First-principles data

one Ge solute atom at a substitutional site 2.0 Å under the FM Ni(111) surface by RPBE on rescaled rev-vdW-DF2 geometries (remark: the same calculation in rev-vdW-DF2 missed its lab check on pure metals) → substitution energy (Ge taken from solid Ge, Ni returned to ferromagnetic solid Ni) -0.74 eV, segregation energy (from the like site 4.0 Å deep, negative if this site is favored) -0.01 eV
Ir(100) with one Ir atom 3.8 Å below the surface replaced by Si by BEEF-vdW on rescaled rev-vdW-DF2 geometries (remark: the same calculation in rev-vdW-DF2 missed its lab check on pure metals; the real surface reconstructs, unlike this one) → substitution energy (Si taken from solid Si, Ir returned to solid Ir) -0.20 eV
IrSi(011) slab with one Ni atom substituted at the Ir site 3.5 Å below its Si-terminated surface, indexed with b < a < c by BEEF-vdW on rescaled rev-vdW-DF2 geometries (remark: the same calculation in rev-vdW-DF2 missed its lab check on pure metals) → substitution energy (Ni taken from ferromagnetic solid Ni, Ir returned to solid Ir) 0.09 eV
Si-terminated MnP-type RhSi(011) with one Si atom replaced by Ga at a depth of 2.6 Å, indexed with b < a < c by BEEF-vdW on rescaled rev-vdW-DF2 geometries (remark: the same calculation in rev-vdW-DF2 missed its lab check on pure metals) → substitution energy (Ga taken from gaseous GaH3 minus 3/2 H2, Si returned to solid Si) -0.70 eV, segregation energy (from the like site 4.2 Å deep, negative if this site is favored) -0.03 eV
C in place of one Ni atom 4.0 Å below the Ni/Si-terminated NiSi(111) surface, axes b < a < c, C relaxes off the site by rev-vdW-DF2 (remark: this method missed its lab check on pure metals) → substitution energy (C taken from gaseous CH4 minus 2 H2, Ni returned to ferromagnetic solid Ni) 3.95 eV
Ni in place of one Ta atom 1.2 Å below the Si-terminated TaSi2(10-12) surface by r2SCAN+rVV10 on rescaled rev-vdW-DF2 geometries (remark: the same calculation in rev-vdW-DF2 missed its lab check on pure metals) → substitution energy (Ni taken from ferromagnetic solid Ni, Ta returned to solid Ta) 1.07 eV, segregation energy (from the like site 4.2 Å deep, negative if this site is favored) -1.59 eV
Ti(0001) with one Ti atom 4.5 Å below the surface replaced by P by BEEF-vdW on rescaled rev-vdW-DF2 geometries (remark: the same calculation in rev-vdW-DF2 missed its lab check on pure metals; magnetic, but relaxed without spin) → substitution energy (P taken from gaseous PH3 minus 3/2 H2, Ti returned to solid Ti) -2.05 eV
substitutional Ge at the Al site 4.3 Å below the Al/Rh-terminated RhAl(110) surface by r2SCAN+rVV10 on rescaled rev-vdW-DF2 geometries (remark: the same calculation in rev-vdW-DF2 missed its lab check on pure metals) → substitution energy (Ge taken from solid Ge, Al returned to solid Al) 1.64 eV
Si in place of one Mo atom 1.5 Å below the Si-terminated Mo3Si(110) surface, Si relaxes off the site by BEEF-vdW on rescaled rev-vdW-DF2 geometries (remark: the same calculation in rev-vdW-DF2 missed its lab check on pure metals) → substitution energy (Si taken from solid Si, Mo returned to solid Mo) 0.49 eV, segregation energy (from the like site 4.1 Å deep, negative if this site is favored) -0.55 eV
F in place of one Pt atom 4.0 Å below the Si-terminated PtSi(011) surface, axes b < a < c, F relaxes off the site by RPBE on rescaled rev-vdW-DF2 geometries (remark: the same calculation in rev-vdW-DF2 missed its lab check on pure metals) → substitution energy (F taken from gaseous HF minus ½ H2, Pt returned to solid Pt) 2.56 eV
W(110) with one W atom 4.4 Å below the surface replaced by Sn by BEEF-vdW on rescaled rev-vdW-DF2 geometries (remark: the same calculation in rev-vdW-DF2 missed its lab check on pure metals) → substitution energy (Sn taken from solid α-Sn, W returned to solid W) 1.88 eV
Rh(110) with one Rh atom 1.2 Å below the surface replaced by Ge by r2SCAN+rVV10 on rescaled rev-vdW-DF2 geometries (remark: the same calculation in rev-vdW-DF2 missed its lab check on pure metals) → substitution energy (Ge taken from solid Ge, Rh returned to solid Rh) -1.34 eV, segregation energy (from the like site 5.2 Å deep, negative if this site is favored) -0.47 eV
Nb(110) with one Nb atom 4.6 Å below the surface replaced by Ti by r2SCAN+rVV10 on rescaled rev-vdW-DF2 geometries (remark: the same calculation in rev-vdW-DF2 missed its lab check on pure metals) → substitution energy (Ti taken from solid Ti, Nb returned to solid Nb) 0.07 eV
Rh at an Ni site in a-Ni60Nb40, site-averaged by PBEsol on r2SCAN geometries (remark: not checked against measurements; a learned potential made the glass; only 2 sites gave a value) → substitution energy (against bulk Rh and bulk Ni) -0.17 eV
Cl in place of one Si atom 0.5 Å below the Si-terminated tetragonal MoSi2(112) surface, Cl relaxes off the site by r2SCAN+rVV10 on rescaled rev-vdW-DF2 geometries (remark: the same calculation in rev-vdW-DF2 missed its lab check on pure metals) → substitution energy (Cl taken from gaseous HCl minus ½ H2, Si returned to solid Si) -0.37 eV, segregation energy (from the like site 4.4 Å deep, negative if this site is favored) -4.40 eV
Ti at an Ta site in a-TaN, site-averaged by r2SCAN (remark: not checked against measurements; a learned potential made the glass) → substitution energy (against bulk Ti and bulk Ta) -1.19 eV
Ru(0001) with one Ru atom 2.1 Å below the surface replaced by I by BEEF-vdW on rescaled rev-vdW-DF2 geometries (remark: the same calculation in rev-vdW-DF2 missed its lab check on pure metals) → substitution energy (I taken from gaseous HI minus ½ H2, Ru returned to solid Ru) 3.70 eV, segregation energy (from the like site 4.2 Å deep, negative if this site is favored) 0.05 eV
Sb in place of one Co atom 4.3 Å below the Co/Si-terminated CoSi(100) surface by BEEF-vdW on rescaled rev-vdW-DF2 geometries (remark: the same calculation in rev-vdW-DF2 missed its lab check on pure metals; the clean slab may be magnetic; metastable, as a structure with a displaced host atom lies over 1 eV lower) → substitution energy (Sb taken from gaseous SbH3 minus 3/2 H2, Co returned to ferromagnetic solid Co) 4.27 eV
Cu(110) with one Cu atom 3.7 Å below the surface replaced by Ag by r2SCAN+rVV10 on rescaled rev-vdW-DF2 geometries (remark: the same calculation in rev-vdW-DF2 missed its lab check on pure metals) → substitution energy (Ag taken from solid Ag, Cu returned to solid Cu) 0.51 eV
Br in place of one Si atom 3.1 Å below the Si-terminated C54-TiSi2(111) surface, axes a < b < c by RPBE on rescaled rev-vdW-DF2 geometries (remark: the same calculation in rev-vdW-DF2 missed its lab check on pure metals; the clean surface is partly reconstructed) → substitution energy (Br taken from gaseous HBr minus ½ H2, Si returned to solid Si) 2.81 eV, segregation energy (from the like site 4.4 Å deep, negative if this site is favored) -0.01 eV
Ti in place of one Co atom 0.7 Å below the Si-terminated CoSi2(111) surface by rev-vdW-DF2 (remark: this method missed its lab check on pure metals; the thin clean slab is slightly more stable with its upper planes slid) → substitution energy (Ti taken from solid Ti, Co returned to ferromagnetic solid Co) 0.91 eV
single Nb_Si defect 1.4 Å beneath the Si-terminated NiSi2(111) surface by RPBE on rescaled rev-vdW-DF2 geometries (remark: the same calculation in rev-vdW-DF2 missed its lab check on pure metals) → substitution energy (Nb taken from solid Nb, Si returned to solid Si) 0.87 eV, segregation energy (from the like site 4.6 Å deep, negative if this site is favored) 0.27 eV
In at an Ta site in a-Ta50Si20N30, site-averaged by r2SCAN (remark: not checked against measurements; a learned potential made the glass) → substitution energy (against bulk In and bulk Ta) 2.37 eV
one tantalum atom incorporated on the nickel sublattice of NiAl at 2.1 Å below the Al/Ni-terminated (110) face by RPBE on rescaled rev-vdW-DF2 geometries (remark: the same calculation in rev-vdW-DF2 missed its lab check on pure metals) → substitution energy (Ta taken from solid Ta, Ni returned to ferromagnetic solid Ni) 2.32 eV, segregation energy (from the like site 4.2 Å deep, negative if this site is favored) -0.13 eV
one bromine atom incorporated on the cobalt sublattice of CoAl at 0.2 Å below the Al/Co-terminated (110) face, Br moves off-site on relaxation by BEEF-vdW on rescaled rev-vdW-DF2 geometries (remark: the same calculation in rev-vdW-DF2 missed its lab check on pure metals) → substitution energy (Br taken from gaseous HBr minus ½ H2, Co returned to ferromagnetic solid Co) -1.03 eV, segregation energy (from the like site 4.1 Å deep, negative if this site is favored) -6.88 eV
δ-Ni2Si(100) slab in which one Si atom 3.1 Å below the Ni-terminated surface is replaced by Sn, indexed with b < a < c by rev-vdW-DF2 (remark: this method missed its lab check on pure metals; the clean slab may be magnetic) → substitution energy (Sn taken from solid α-Sn, Si returned to solid Si) 1.73 eV
single I_Al defect 4.0 Å beneath the Al-terminated Al3Ta(110) surface by RPBE on rescaled rev-vdW-DF2 geometries (remark: the same calculation in rev-vdW-DF2 missed its lab check on pure metals) → substitution energy (I taken from gaseous HI minus ½ H2, Al returned to solid Al) 5.05 eV
Cu in place of one Sc atom 0.2 Å below the Al/Sc-terminated Al3Sc(111) surface by RPBE on rescaled rev-vdW-DF2 geometries (remark: the same calculation in rev-vdW-DF2 missed its lab check on pure metals) → substitution energy (Cu taken from solid Cu, Sc returned to solid Sc) 1.90 eV, segregation energy (from the like site 4.9 Å deep, negative if this site is favored) -0.45 eV
F in place of one Si atom in the top plane of the Si/Ti-terminated Ti5Si3(0001) surface, F relaxes off the site by rev-vdW-DF2 (remark: this method missed its lab check on pure metals; metastable, as the impurity lies over 1 eV lower away from the site) → substitution energy (F taken from gaseous HF minus ½ H2, Si returned to solid Si) 0.10 eV
F in place of one N atom in the top plane of the N-terminated ε-TaN(10-11) surface by RPBE on rescaled rev-vdW-DF2 geometries (remark: the same calculation in rev-vdW-DF2 missed its lab check on pure metals; metastable, as the impurity lies lower away from the site) → substitution energy (F taken from gaseous HF minus ½ H2, N returned to gaseous NH3 minus 3/2 H2) 0.66 eV, segregation energy (from the like site 4.8 Å deep, negative if this site is favored) -2.89 eV
Ir on W's site in amorphous W2C, mean over sites by RPBE on r2SCAN geometries (remark: not checked against measurements; a learned potential made the glass) → substitution energy (against bulk Ir and bulk W) 0.25 eV
Re at an Ta site in a-Ta4N5, site-averaged by r2SCAN (remark: not checked against measurements; a learned potential made the glass) → substitution energy (against bulk Re and bulk Ta) 2.55 eV